a-HfO2 slab with 6.7 surface OH per nm², Hf(NO3)4 adsorbed on a full inhibitor layer of (dimethylamino)trimethylsilane (bound by SiMe3(NMe2) + H* → SiC3H9* + C2H7N; 2.5 per nm²), less one molecule per cell,, 1.19 nm² periodic slab, gas held at 10 Pa / transition-state theory on optB88-vdW//r2SCAN+rVV10 (remark: not checked against measurements; one patch of a glass that a learned potential made; with estimated vibrations) / log10 θ_mol,eq (fractional, non-reactive) at 250 °C 0.0